Within r²SCAN, ThTc<sub>3</sub>C (space group Pm-3m) is found to have a density of 11.67 g/cm³, a cohesive energy of 6.52 eV/atom and a states at Fermi level of 0.849 per eV per atom. Zn<sub>5</sub>Al (space group P6<sub>3</sub>/mmc) was studied in GGA-PBEsol, where its density equals 6.76 g/cm³ and its states at Fermi level equals 0.29 per eV per atom. Within r2SCAN+rVV10, NaBaSb (space group P63/mmc) is found to have a density of 4.53 g/cm³, an energy above competing phases of 38 meV/atom and a cohesive energy of 3.08 eV/atom. Within r²SCAN, LiTeO3 (space group R3) is found to have a density of 5.29 g/cm³, an energy above competing phases of 89 meV/atom and a cohesive energy of 3.88 eV/atom. Within GGA-PBEsol, HfZnPN (space group R-3m) is found to have a density of 8.24 g/cm³. Within r2SCAN+rVV10, Si<sub>7</sub>AsH<sub>7</sub> (space group Pm) is found to have a density of 2.08 g/cm³, an energy above competing phases of 47 meV/atom and a cohesive energy of 3.51 eV/atom. LiTaMnAs (space group F-43m) was studied in r²SCAN, where its density equals 10.41 g/cm³ and its cohesive energy equals 4.02 eV/atom. MoAu<sub>2</sub> (space group P6/mmm) was studied in r²SCAN, where its density equals 15.83 g/cm³, its cohesive energy equals 3.82 eV/atom and its states at Fermi level equals 0.358 per eV per atom. Rb<sub>2</sub>Hg<sub>3</sub>S<sub>4</sub> (space group Ibam) was studied in r2SCAN+rVV10, where its density equals 6.10 g/cm³, its energy above competing phases equals -52 meV/atom and its cohesive energy equals 2.51 eV/atom. Na2Mg(CO3)2 (space group R-3) was studied in r²SCAN, where its density equals 2.77 g/cm³, its energy above competing phases equals -9 meV/atom and its cohesive energy equals 5.32 eV/atom. In the lab, Na2Mg(CO3)2 (R-3) shows a density of 2.729 g/cm³ (288 K). Ti<sub>3</sub>W<sub>2</sub>NiSi<sub>3</sub> (space group Amm2) was studied in r²SCAN, where its density equals 8.42 g/cm³, its energy above competing phases equals 9 meV/atom, its cohesive energy equals 6.07 eV/atom and its states at Fermi level equals 0.35 per eV per atom. ThB2 (space group P6/mmm) was studied in r²SCAN, where its density equals 10.30 g/cm³, its energy above competing phases equals 56 meV/atom, its cohesive energy equals 6.57 eV/atom and its states at Fermi level equals 0.23 per eV per atom. Within r²SCAN, Ca<sub>2</sub>Ge<sub>3</sub>Te<sub>5</sub> (space group Cm) is found to have a density of 5.16 g/cm³, an energy above competing phases of 65 meV/atom and a cohesive energy of 3.46 eV/atom. Within r²SCAN, Ra<sub>2</sub>TiSnO<sub>6</sub> (space group P6<sub>3</sub>mc) is found to have a density of 7.94 g/cm³, an energy above competing phases of 21 meV/atom and a cohesive energy of 5.60 eV/atom. Within r2SCAN+rVV10, LaScS2 (space group R-3m) is found to have a density of 4.88 g/cm³, an energy above competing phases of 40 meV/atom, a cohesive energy of 5.92 eV/atom and a states at Fermi level of 0.45 per eV per atom. Within r²SCAN, Ni<sub>6</sub>Si<sub>2</sub>B (space group P-62m) is found to have a density of 7.73 g/cm³, an energy above competing phases of -16 meV/atom, a cohesive energy of 5.29 eV/atom and a states at Fermi level of 0.41 per eV per atom.